Calculated properties

Formula; Space group; Case; Functional; Result
HfPtPd2; I4/mmm; -; PET-OMat-S (machine-learned potential); "single-crystal elastic constant C44 96.20 GPa; Poisson's ratio from the Hill-averaged bulk and shear moduli 0.317; polycrystalline longitudinal sound velocity 4.399 km/s; transverse wave speed cT in a polycrystalline solid 2.278 km/s; Debye temperature (elastic) 299.4 K"
Ta2ZrN(100) surface; P4/nmm; 9.9 Å thick film; BEEF-vdW; WF 3.78 eV
Cd3Mg2Se2Te3; Imm2; -; PET-MAD-S 1.6+D3(BJ) (machine-learned potential); formation enthalpy -0.84 eV/atom
Cu3Ni2Mg; R-3m; -; DFT-PBEsol; "D(E) averaged from about 0.4 eV below to about 0.4 eV above EF 0.651 states/eV per atom; arithmetic mean of the Voigt and Reuss shear moduli 60.90 GPa; Hill-averaged Young's modulus 160.5 GPa; single-crystal elastic constant C11 241.4 GPa; single-crystal elastic constant C12 118.2 GPa; single-crystal elastic constant C13 82.35 GPa"
Cr2Pt9Cu; P4/mmm; -; DFT-PBEsol; "lattice parameter a 3.855 Å; lattice constant c 11.54 Å"
GdAuCu4; F-43m; neutral Au vacancy, 24-atom cell; HLE17; "D(E) averaged from about 0.4 eV below to about 0.4 eV above EF 1.292 states/eV per atom; spin polarization ratio near the Fermi energy -68.17 %; total magnetization of the cell 28.45 μB; maximum site-projected spin moment 6.567 μB"
Ti2C; P-3m1; Ti_i^{0}, 27-atom supercell; HISS; D(E) averaged from about 0.4 eV below to about 0.4 eV above EF 0.551 states/eV per atom
Cu5Ag4; -; (001)-oriented film, film thickness ~12 Å, {531}-oriented with respect to the parent cubic axes; DFT-r2SCAN; D(E) averaged from about 0.2 eV below to about 0.2 eV above EF 0.293 states/eV per atom
NbMnCoGa; F-43m; -; MACE-MPA-0 (machine-learned potential); "arithmetic mean of the Voigt and Reuss shear moduli 82.66 GPa; Hill-averaged Young's modulus 214.2 GPa; single-crystal elastic constant C11 235.4 GPa; single-crystal elastic constant C12 144.6 GPa; single-crystal elastic constant C44 123.4 GPa; Poisson's ratio from the Hill-averaged bulk and shear moduli 0.296"
AuKI4; P2_1/c; H_i^{0}, 24-atom supercell; DFT-HSE06; "calculated largest Eg near the Fermi energy 1.769 eV; calculated E_LUMO − E_HOMO 0.000 eV"
GaAlFe3Re3; Fmmm; -; PBEsol+DMFT; "highest long-lived on-site d-electron moment in the paramagnetic (PM) phase 2.185 μB; maximum equal-time d-shell moment 2.533 μB"
orthorhombic Ba2SiO4; Pnma; Rb_Ba (7-fold site), substituted fraction x = 1/8; DFT-PBEsol; substitutional energy 4.84 eV